According to LC-ωPBE-D3(BJ)/SMD//B3LYP-D4 with no outer waters and a literature proton hydration energy, the aqueous equilibrium [Pt(C3H3O4)(H2O)3]⁺ ⇌ [Pt(C3H2O4)(H2O)2] + H2O + H⁺ (ligand, in any protonation state: malonate) (remark: the same calculation in ωB97M-V/SMD missed its lab check; the method's mean absolute error on like measurements is 4.1 log units; a structure keeps a stray imaginary mode) has a pKa (25 °C) of -4.3. According to DFT (r2SCAN), Sn on Zn's site with added H near the interface of amorphous Al2O3 on ZnO(11-20) (2.3 Å into the ZnO from interface 1) (remark: one site in one model; shallow levels aren't counted) has a stable charge from the valence band maximum to the conduction band minimum of ZnO of 3 e. According to r2SCAN+rVV10, one Ne atom in Y₂Si₂O₇ (amorphous) (at one cell's lowest site, centred 2.57 Å from the nearest atom of the undisturbed glass, closest contact Ne to O 2.63 Å, at rest) (remark: a learned potential made the glass) has a maximum guest harmonic frequency in the frozen-host approximation of 150 cm^-1, a 2nd highest harmonic eigenfrequency of the guest with the glass immobilised of 140 cm^-1 and a harmonic vibrational frequency of the guest's 3rd highest mode with the glass atoms frozen of 50 cm^-1. According to r2SCAN with half a core hole, an O atom (neighbours Zn at 1.99 Å (which has 4 O), In at 2.21 Å (5 O), In at 2.26 Å (6 O), In at 2.35 Å (6 O)) in non-crystalline In–Ga–Zn oxide with [In]:[Ga]:[Zn] = 5:1:3 (defect-free, quenched sample 6, 1 eV broadening, energy scale calibrated to ZnO's measured peak) (remark: such values missed their lab check; a learned potential made the glass) has an oxygen K-edge XAS onset (0.25 Mb cross-section threshold) of 531.16 eV, an E_centroid (O K-edge XAS, 528–548 eV) of 537.97 eV, an oxygen K-edge absorption peak energy (1st of 3 peaks) of 533.0 eV, a position of the 2nd of 3 oxygen K-edge absorption peaks of 536.5 eV and an energy of the 3rd of 3 peaks in the O K-edge XAS spectrum of 543.5 eV. According to r2SCAN+rVV10, the reaction HBr(g) → Br(surface) + 1/2 H2(g) on initially unpassivated molybdenum (211) surface with bromine adsorbed to an areal density of 16.5 atoms/nm² (0.97 nm² cell) (remark: this method missed its lab check; a rebuilt layer, which a real surface needn't reach; r2SCAN+rVV10's magnetism here may be an artefact) has an average reaction energy from zero to this coverage of -1.18 eV. According to r2SCAN+rVV10//rev-vdW-DF2, the reaction SiH2Cl2* → SiH2Cl* + Cl* on Ni/Si-terminated NiSi(111) precovered with 2.6 PF3 per nm² (1.16 nm² cell) (remark: the same calculation in rev-vdW-DF2 missed its lab check on clean surfaces' barriers; the saddle is mainly another motion than the bond's breaking) has an E_TS − E_IS, with the adsorbed reactant as initial state of 0.58 eV, an E_a,rev (from separately adsorbed products) of 2.22 eV and an apparent activation energy relative to the gas-phase reactant of 0.15 eV. According to r2SCAN on HSE06 geometries, Ir at the Al position in corundum (Al₂O₃) (charge +3, spin 3/2, about C3 symmetry, nucleus: O with 4 Al at 1.84 to 2.03 Å, 3.49 Å from the atom with the most spin, mean of 3 alike) (remark: in a test radical the isotropic part was over 25% off the all-electron value) has a ¹⁷O A_iso of -1.86 MHz and an anisotropic ¹⁷O hyperfine coupling constant b (A∥ = a + 2b) of -1.70 MHz. According to transition-state theory on RPBE with r2SCAN+rVV10's prefactor, a Mn adatom on Cu(110) (remark: the same calculation in r2SCAN+rVV10 missed its lab check on barriers; only a scale, as the barrier is under 3 kT) has a surface-diffusion hop rate per path, lowest-barrier direction, 400 °C of 1.7e+11 s⁻¹. According to ωB97X-D3(BJ), the formation of BBr₂SiBrF₂ from BBr₃ and SiF₂ via gas-phase insertion has a Hirshfeld partial charge on B in the reaction product of 0.02 e and a Hirshfeld partial charge on Si in the reaction product of 0.40 e. According to r2SCAN+rVV10, the ligand transfer F* + SiF3Cl → Cl* + SiF4, which hands Cl to a top Zn atom (originally bonded to 4 F and 1 O) on fluorinated wurtzite ZnO(10-10), with 11.9 F per nm² (1.34 nm² cell) (remark: the surface is metastable, as it has a lower form) has a ΔZPE of adsorption before reaction of 0.06 eV. At the r2SCAN+rVV10 level, a Cl atom (in CH3AlCl; bonded to Al, and to Ti of the surface) of the adsorbed product of the step AlMe2Cl → AlMeCl* + Me* on clean (100)-oriented TiN surface (coverage 0.86 per nm²) (remark: the program warned about the relaxation's electronic state; the product may have lower forms) shows a d_Cl-Al of 2.23 Å, a Cl(adsorbate)-Ti(surface) bond distance of 2.66 Å and a vertical distance above the highest heavy atom of the adsorbate-free surface of 2.6 Å. At the PBEsol on rescaled r2SCAN geometries level, diffusion of interstitial C in hexagonal NbSi₂ (P6₂22, No. 180) (remark: not checked against measurements) shows an E_m (3D diffusion, without ZPE) of 1.14 eV and an energy barrier to diffusion in 3D with zero-point vibrational energy from r2SCAN of 1.13 eV. At the DFT (r2SCAN) level, O at an interstitial site near the interface between (112̄0)-oriented 4H-SiC and its SiO₂ overlayer (0.0 Å into the amorphous SiO2 from interface 1, bonded to 3 Si at charge +2, bonded to 2 Si at charge -2) (remark: one site in one model; shallow levels aren't counted; includes a wider rearrangement of the stack; the defect moves or rebonds away from this site; its depth differs with its charge) shows a favoured charge state with the Fermi energy at the 4H-SiC VBM of 2 e and a most stable charge state when E_F lies at the CBM of 4H-SiC of -2 e. According to hybrid DFT (HSE06), Y on Zr's site in ZrSiO4 (I41/amd) (charge 0, spin 1/2, about C1 symmetry, nucleus: Zr with 8 O at 2.06 to 2.31 Å, 2.13 Å from the atom with the most spin) (remark: the defect's images may have set the spin's place; the isotropic part is numerically unsure by about 3 MHz; the isotropic part lacks core polarization) has an a_iso(⁹¹Zr) of 10.9 MHz. According to hybrid DFT (HSE06), Pt on Zr's site in monoclinic ZrO2 (P21/c) (charge +1, spin 1/2, about C1 symmetry, nucleus: Pt with 6 O at 1.93 to 2.10 Å, part of the defect, 1.93 Å from the atom with the most spin) has a local spin population from Voronoi analysis of 0.270 electrons and a d contribution to the site's PAW-sphere spin magnetisation of 0.267 electrons. According to LAK on r2SCAN geometries, a Zn atom (bonded to 3 O and 1 H; to 4 O without the defect; 1.73 Å from the defect) at an O vacancy holding one H (charge -1; as H on metal; the missing O was bonded to 2 In and 2 Zn; nearest metals Zn at 1.7 Å, Zn at 2.0 Å, In at 2.1 Å, In at 2.1 Å and In at 3.1 Å) in non-crystalline In–Ga–Zn oxide with [In]:[Ga]:[Zn] = 1:1:2 (remark: such values missed their lab check; a learned potential made the glass; it may ionize in a larger cell; metals trap two of the electrons, and in HSE06 such forms are almost never as stable as charge +1) has a ⁶⁷Zn quadrupolar coupling constant C_Q of -22.5 MHz. At the r2SCAN ΔSCF on r2SCAN+rVV10 geometries level, a surface Ga atom (bonded to 3 O, and to O of the adsorbate; 0.9 Å below the adsorbate-free surface's top heavy atom) beside the adsorbed product of the step O-H* + O-AlMe(OiPr)* → (O)2Al(OiPr)* + CH4 (earlier: AlMe2(OiPr) monomer binds at O-H and loses Me as CH4) on OH-terminated amorphous InGaZnO₄ (6.9 OH nm⁻²) (coverage 0.86 per nm²) (remark: its lab check passed, but had no case like this; one small patch, and a learned potential made the glass; the surface is metastable, as it has a lower form; the product may have lower forms) shows a XPS chemical shift of Ga 2p3/2 from the substrate component of 1.02 eV, an initial-state contribution to the substrate-referenced gallium 2p3/2 binding-energy shift of 0.55 eV and a Ga 2p3/2 core-level shift from the substrate line (final-state part only) of 0.47 eV. At the r2SCAN-D4/SMD//B3LYP-D4 level, the breaking of the Si-N bond of Si(SiH₃)₂(NH₂)-NHSiH₃ by HF in water (silicon-rich nitride cluster model) (3 further explicit waters, etchant at 1 mol/L, associative path) (remark: this method missed its lab check) shows a ΔG of the reactant complex vs. separated reactants (25 °C) of 2.8 kJ mol⁻¹, a ΔG_TS1 relative to the sum of the isolated reactants (Si–F bond making, T = 25 °C) of 13.4 kJ mol⁻¹, a Gibbs free energy of the first intermediate (adduct) relative to the separated reactants at 25 °C of -31.9 kJ mol⁻¹, a free energy of the second transition state (2 hydrogen transfers) with respect to the isolated reactants at 25 °C of 28.6 kJ mol⁻¹, a Gibbs free energy change from the separated reactants to the second intermediate, an adduct, at 25 °C of -1.5 kJ mol⁻¹ and a Gibbs free energy of the product complex relative to the separated reactants at 25 °C of -61.1 kJ mol⁻¹. According to rev-vdW-DF2, substitutional Rh at the Al site 2.5 Å below the Al/Sc-terminated Al₃Sc(111) surface (remark: this method missed its lab check on pure metals) has a substitution energy of Rh for Al relative to bulk Rh and bulk Al of -0.72 eV and an energy change on moving the impurity to this site from an equivalent site 4.9 Å below the surface of 0.15 eV. According to DFT (r2SCAN), an As vacancy near the interface of Al2O3 on As-terminated GaAs(001) (0.7 Å into the GaAs from interface 1, the upper As-terminated (001) face of GaAs against Al2O3, at a site bonded to 2 Al + 2 Ga, Fermi level at the VBM of GaAs, against grey As) (remark: one site in one model; the defect moves or rebonds away from this site; includes a wider rearrangement of the stack; not checked against measurements) has a defect formation energy in charge state +1 of 3.13 eV and a defect formation energy in charge state 0 of 2.91 eV. At the r2SCAN+rVV10 level, Te at the S position in stibnite Sb₂S₃ (Pnma, No. 62) (on the 4c site with 3 Sb neighbours at a mean 2.63 Å) shows a nearest-neighbour Te–S distance, charge state +2 of 2.50 Å, a displacement of Te from the lattice site in charge state +2 of 0.55 Å, a nearest-neighbour Te–Sb distance, charge state -2 of 2.84 Å and a displacement of Te from the lattice site in charge state -2 of 0.29 Å. At the RPBE//r2SCAN+rVV10 level, the reaction AsH2C(CH3)3(g) + CH3* → AsHC(CH3)3* + CH4(g) (exchange with a surface group; the molecule's H atom bonds to the surface group's C atom, and the rest of the molecule stays on the surface) at a surface Ga atom on otherwise clean GaAs(111)A-2×2 (a neighbouring As bears H, 1.66 nm² cell) (remark: not checked against measurements) shows an adsorption energy of the reactant before it reacts (negative values mean binding) of -0.01 eV, an E(separated products) − E(separated reactants) of -0.64 eV, a pre-desorption reaction energy, from separated reactants to adsorbed products of -0.53 eV and an energy needed to release the adsorbed product into the gas phase of -0.11 eV. At the r2SCAN+rVV10 level, the band of the Hf-N stretch of N bonded to two C and Hf (one mode per cell) at the reacting site after the step (O)2Hf(NEtMe)2* + H2O → (O)2Hf(NEtMe)(OH)* + HNEtMe (earlier: Hf(NEtMe)4 binds at O-H and loses NEtMe as HNEtMe, then the grafted group loses NEtMe as HNEtMe to another O-H) on a-SiO₂ (4.1 OH/nm²) (1.5 nm² cell) (remark: not checked against measurements; one small patch, and a learned potential made the glass; the product may have lower forms; less sure, as it couples to atoms that were held) shows an infrared intensity I_⊥ (per cell, field perpendicular to the surface plane) of 0.2 km/mol. At the optB88-vdW//rev-vdW-DF2 level, an atomic Cl adsorbate on the Si termination of Mo₃Si(110) after preadsorption of O to an areal density of 5.9 atoms/nm² (1.35 nm² cell) (remark: the same calculation in rev-vdW-DF2 missed its lab check on clean surfaces) shows a chemisorption or physisorption energy (negative if bound) of -3.41 eV and a change in adsorbate binding energy from the clean surface (positive = weakened, negative = strengthened) of -0.10 eV.